Task: estimate the r²SCAN result for Ni2CuBe (Fm-3m).
Answer: magnetization M 0.00 μ_B/atom

Q: What does strained cells' stresses (r2SCAN+rVV10) give for monoclinic Ba₂HgCdTe₄ (No. 11) (temperature: 300, bands: hse06, carriers: electrons, doping: 19)?
A: The longitudinal elastic constant supplied to AMSET is 48 GPa.

Q: What does r²SCAN give for hexagonal KCd(CO₃)F (No. 188)?
A: The magnetization M is 0.00 μ_B/atom.

Task: estimate the r²SCAN result for tetragonal ScPd₂Si₂ (No. 139).
Answer: computed band gap 0.00 eV

Q: What does derived from HSE06 and from r2SCAN's bands with HSE06's correction to the gap (with spin-orbit coupling) give for rock-salt silver monochloride (No. 225) (temperature: 300, carriers: holes, doping: 19)?
A: The computed band gap in the presence of spin-orbit coupling is 2.36 eV.
Experimentally, it has a band gap of 3.3 eV (approximate).

Task: estimate the HSE result for tetragonal ZnGaBS₄ (No. 82).
Answer: mean atomic volume 18.9 A^3/atom

Task: estimate the r2SCAN+rVV10 result for monoclinic ThTe₂I₂ (No. 12).
Answer: m_h* along the heaviest direction 39.85 m₀, energy separation between the highest and second-highest valence bands at the VBM k-point 0.42 eV, closest approach in energy of the next band to the lowest conduction band in the vicinity of the CBM 0.66 eV, minimum splitting between the top two valence bands near the VBM 0.25 eV, heavier-carrier mean m* 1.44 m₀ and contrast between electron and hole directions 22.6

Q: What does r2SCAN+rVV10 give for tetragonal lithium chlorite (LiClO₂) (No. 138)?
A: The lowest zone-center optical phonon frequency is 67 1/cm and the highest phonon frequency at Γ with the non-analytical term correction is 862 1/cm.

Task: estimate the r²SCAN result for Au3Cd (P63/mmc).
Answer: density ρ 16.21 g/cm3, E_compound − E_competing phases -8 meV/atom, cohesive energy 2.99 eV per atom and Fermi-level density of states 0.25 per eV per atom

Q: What does r2SCAN+rVV10 give for hexagonal barium dibromide?
A: The static dielectric constant κ is 10.2.

Task: estimate the r2SCAN+rVV10 result for orthorhombic LiRaI₃ (No. 63).
Answer: formation enthalpy -1.77 eV per atom

Task: estimate the GGA-PBEsol result for LiBeGe (P-6m2).
Answer: density ρ 3.67 g/cm3 and Fermi-level density of states 0.21 per eV per atom

Q: What does a learned potential, which relaxed it where DFT didn't give for cubic LiRhZnSi (No. 216)?
A: The V (MLIP-relaxed) is 12.68 A^3/atom, the MLIP formation energy of the MLIP-relaxed structure is -0.470 eV per atom and the MLIP E_hull (MLIP-relaxed structure) is 64 meV/atom.

Task: estimate the isotropic Eliashberg theory in PBEsol result for cubic Mg₂CoH₆ (No. 225).
Answer: isotropic Eliashberg T_c 17.4 K

Q: What does r2SCAN+rVV10 give for Rb2ZrS3 (Cmcm)?
A: The density ρ is 3.26 g/cm3, the E_compound − E_competing phases is -73 meV/atom and the cohesive energy is 4.55 eV per atom.

Q: What does r²SCAN give for tetragonal LaOs₂Si₂ (No. 139)?
A: The mean atomic volume is 18.0 A^3/atom.